Simulation summary

AlLaO3 [Imma] | HSE06 hybrid DFT | theoretical band gap 5.22 eV [measured: AlLaO3 (perovskite, R-3c): band gap = 5.6 eV]
AsCaFMgO4 [C2/c], at 4 GPa | RS-DDH | theoretical band gap 8.20 eV
Al2Se5Zn2 [P-3m1] | PBEsol+D3(BJ) | bulk modulus 52 GPa
CdSnTe4Zn2 [I-4] | DFT (PBEsol) (remark: without LO-TO splitting) | top optical phonon 178 cm⁻¹
Ir3Ga2Al [P4/mmm] | r2SCAN meta-GGA | lattice constant a 3.014 Å | lattice constant c 9.050 Å | density 15.01 g/cm³ | mean distance to the nearest neighbour 2.608 Å
As2KPt2 [I4/mmm], on the lattice of KCo2As2 | r2SCAN meta-GGA | lowest optical phonon at the zone centre (negative if imaginary) 47.39 cm⁻¹
InS [Pnnm], +1.6% biaxial strain in the (001) plane, other dimensions held | r2SCAN meta-GGA | energy relative to the unstrained cell 3.272 meV/atom | mean in-plane stress, positive in tension 1.313 GPa
GaIn2P3 [I-4m2], -1.5% biaxial strain in the (001) plane | HSE06 hybrid DFT | theoretical smallest direct gap 1.685 eV
AuGaSe2 [P42/m] | r2SCAN meta-GGA | bulk modulus 10 GPa
Hg4SSe2Te [R3m] | PET-OMat-S (machine-learned potential) | elastic constant C44 11.79 GPa | Poisson's ratio (Hill average) 0.345 | longitudinal speed of sound in a polycrystal 2.794 km/s | transverse speed of sound in a polycrystal 1.358 km/s | elastic Debye temperature 144.1 K
MgCdCu4O6 [Pmm2] | rMS-RPBEl | volume 11.4 Å³ per atom
Cd3S4Te2Zn3 [P3m1] | DFT (PBEsol) | elastic Debye temperature 232.9 K